Simulation summary

According to PET-OMAD-S (machine-learned potential), Mg6SeSTe4 in C2/m has a min. optical phonon freq. at Γ (imag. as negative) of 44.04 cm⁻¹. According to GGA-PBEsol, Mg<sub>4</sub>TaNbN<sub>6</sub> in Cm (at 5 GPa) has a min. optical phonon freq. at Γ (imag. as negative) of 127.7 cm⁻¹, an average electronic part of the relative permittivity of 6.528 and a mean long-wavelength refractive index of 2.555. According to rev-vdW-DF2, 2H-WSe<sub>2</sub> in P6<sub>3</sub>/mmc (+6.75% shear strain between [1-100] and [11-20]) has a min. optical phonon freq. at Γ (imag. as negative) of 17.01 cm⁻¹. According to r²SCAN, Ti5In in P-62m has a min. optical phonon freq. at Γ (imag. as negative) of 124.9 cm⁻¹. At the GGA-PBEsol level, HfRh<sub>4</sub>Zn<sub>2</sub>Ga in P4/mmm shows a min. optical phonon freq. at Γ (imag. as negative) of 110.5 cm⁻¹, a ρ<sub>ph</sub>(300 K) in the ab plane of 8.438 μΩ cm, a phonon-limited resistivity along the c axis at room temperature of 7.482 μΩ cm, an electron-phonon mass enhancement parameter λ of 0.090 and an electronic mean free path ℓ at room temperature of 32.36 nm. According to GGA-PBEsol, ZrAuZn<sub>4</sub> in P6/mmm (+1.6% biaxial strain in the (11-20) plane) has a min. optical phonon freq. at Γ (imag. as negative) of 64.76 cm⁻¹. According to DFT-LDA, K<sub>2</sub>Mg<sub>2</sub>Si<sub>2</sub>O<sub>7</sub> in P-31m (at 4.5 GPa) has a min. optical phonon freq. at Γ (imag. as negative) of 149.7 cm⁻¹. According to r²SCAN, SrThCl<sub>6</sub> in R-3 (+0.75% shear strain between [11-20] and [0001]) has a min. optical phonon freq. at Γ (imag. as negative) of 51.66 cm⁻¹, an average electronic part of the relative permittivity of 2.764 and a mean long-wavelength refractive index of 1.662. At the GGA-PBEsol level, Ta<sub>5</sub>V in Cmmm shows a min. optical phonon freq. at Γ (imag. as negative) of 82.21 cm⁻¹, an electron-phonon mass enhancement parameter λ of 1.021 and an electronic mean free path ℓ at room temperature of 2.681 nm. At the HSE level, Hf<sub>4</sub>PtZn in Cmmm shows a min. optical phonon freq. at Γ (imag. as negative) of 36.30 cm⁻¹. According to GGA-PBEsol, InGa<sub>3</sub>P<sub>3</sub>Sb in R3m (-0.5% biaxial strain in the (0001) plane) has a min. optical phonon freq. at Γ (imag. as negative) of 41.81 cm⁻¹. According to HISS, KYIn<sub>2</sub>I<sub>5</sub>Cl in P1 has a min. optical phonon freq. at Γ (imag. as negative) of 27.26 cm⁻¹. At the GGA-PBEsol level, In<sub>2</sub>Ga<sub>4</sub>NP<sub>4</sub>As in P1 (+1% biaxial strain in the (100) plane, other dimensions held) shows a min. optical phonon freq. at Γ (imag. as negative) of 64.13 cm⁻¹. At the r²SCAN+rVV10 level, Hf<sub>3</sub>Pt<sub>2</sub>SSe<sub>9</sub> in P3m1 (-0.5% uniaxial strain along [1-100]) shows a min. optical phonon freq. at Γ (imag. as negative) of 12.56 cm⁻¹. At the r²SCAN level, ordered BeSe<sub>0.4</sub>Te<sub>0.6</sub> in I-4m2 (at 12 GPa) shows a min. optical phonon freq. at Γ (imag. as negative) of 73.67 cm⁻¹, a mean κ<sub>lat</sub> (T = 300 K) of 57.73 W/(m·K), a 300 K lattice thermal conductivity (LTC) transverse to the c axis of 67.16 W/(m·K) and a mean κ<sub>lat</sub> of the monoisotopic crystal at room temperature of 82.99 W/(m·K). According to r²SCAN+D3(BJ), TiZr2S2Se4 in C2/m has a min. optical phonon freq. at Γ (imag. as negative) of 44.86 cm⁻¹. At the r²SCAN+rVV10 level, ordered SnS<sub>1.5</sub>Te<sub>0.5</sub> in P3m1 shows a min. optical phonon freq. at Γ (imag. as negative) of 22.91 cm⁻¹. According to HSE, ordered Hg<sub>0.5</sub>Zn<sub>0.5</sub>S in I-42d (at 4.5 GPa) has a min. optical phonon freq. at Γ (imag. as negative) of 35.69 cm⁻¹. According to r²SCAN, In<sub>3</sub>Ga<sub>2</sub>P<sub>2</sub>Sb<sub>3</sub> in C2 (-0.8% biaxial strain in the (010) plane) has a min. optical phonon freq. at Γ (imag. as negative) of 61.29 cm⁻¹. At the rVV10 level, GeAs2Te4 in R-3m shows a min. optical phonon freq. at Γ (imag. as negative) of -70.08 cm⁻¹. According to PET-OMat-S (machine-learned potential), TaNi<sub>6</sub>In in P-6m2 has a min. optical phonon freq. at Γ (imag. as negative) of 89.76 cm⁻¹. According to PET-OMat-S (machine-learned potential), TiAl3-type Pd<sub>3</sub>In in I4/mmm (+0.75% uniaxial strain along [110]) has a min. optical phonon freq. at Γ (imag. as negative) of 122.1 cm⁻¹. At the HSE level, CsGdO<sub>2</sub> in P6<sub>3</sub>/mmc shows a min. optical phonon freq. at Γ (imag. as negative) of 33.32 cm⁻¹. At the GGA-PBEsol level, MoPt4 in I4/m (+1% biaxial strain in the (001) plane, other dimensions held) shows a min. optical phonon freq. at Γ (imag. as negative) of 112.1 cm⁻¹.